(001) CaMg7Ni2O10 surface in C2/m, #12, against: Si | band alignment (HSE06, as a correction to r2SCAN+U+rVV10) | HSE06 conduction-band discontinuity ΔEC at the lowest-energy face with respect to silicon 4.38 eV | HSE06 valence band offset Ev(Si) − Ev(material) for the most stable surface -0.46 eV | HSE06 carrier barrier min(ΔEc, ΔEv) from Si -0.46 eV
Cd(OH)F in Pnma, (010) surface, against: Si | band alignment (HSE06, as a correction to r2SCAN+rVV10) | HSE06 conduction-band discontinuity ΔEC at the lowest-energy face with respect to silicon 0.42 eV | HSE06 valence band offset Ev(Si) − Ev(material) for the most stable surface 2.20 eV | HSE06 carrier barrier min(ΔEc, ΔEv) from Si 0.42 eV